Computed values

Crystal & Symmetry & Theory & ρ [g cm⁻³] & E_compound − E_competing phases [meV atom⁻¹] & Cohesive energy of the solid [eV per atom] & Density of states at the Fermi level [per eV per atom] \\
\hline
CoYGe₂ & Cmcm & DFT-r2SCAN & 6.95 & 7 & 4.76 & 0.43 \\